r2SCAN+rVV10 run on bare m-ZrO2(001) + 0.9 HF(ads)/nm² in a rearranged geometry, A = 1.07 nm² per surface cell finished: E_VBM − E_vac for the upper half of the slab = -7.52 eV, LUMO level of the upper half of the slab relative to vacuum = -3.06 eV
HSE06//r2SCAN+rVV10 run on AlN (0001) slab carrying 0.75 F per top Al plus 4.0 adsorbed HF per nm², A = 1.00 nm² per surface cell (remark: a rebuilt layer, which a real surface needn't reach; the polar slab has an unscreened field) finished: E_VBM − E_vac for the upper half of the slab = -8.44 eV
HSE06//r2SCAN+rVV10 run on initially bare anatase TiO2(001) surface at an adsorbed HBr coverage of 5.5 nm⁻², A = 1.28 nm² per surface cell (remark: a rebuilt layer, which a real surface needn't reach; the starting surface has a lower form) finished: E_VBM − E_vac for the upper half of the slab = -7.57 eV, LUMO level of the upper half of the slab relative to vacuum = -5.47 eV
HSE06//r2SCAN+rVV10 run on GaN (0001) slab carrying 0.75 F per top Ga plus 1.9 adsorbed HF per nm², A = 1.05 nm² per surface cell (remark: a rebuilt layer, which a real surface needn't reach; the polar slab has an unscreened field) finished: E_VBM − E_vac for the upper half of the slab = -8.23 eV, LUMO level of the upper half of the slab relative to vacuum = -4.19 eV
r2SCAN+rVV10 run on initially clean m-WO3(001) with an adsorbed HBr density of 5.5 × 10¹⁴ cm⁻², A = 1.08 nm² per surface cell finished: E_VBM − E_vac for the upper half of the slab = -7.10 eV, LUMO level of the upper half of the slab relative to vacuum = -6.06 eV
HSE06//r2SCAN+rVV10 run on initially bare diamond(100), with symmetric dimers (2×1), after adsorbing 4.0 HF per nm², 1.01 nm² cell (remark: r2SCAN+rVV10 missed its lab check on level shifts; r2SCAN+rVV10's magnetism here may be an artefact) finished: E_VBM − E_vac for the upper half of the slab = -6.83 eV, LUMO level of the upper half of the slab relative to vacuum = -3.37 eV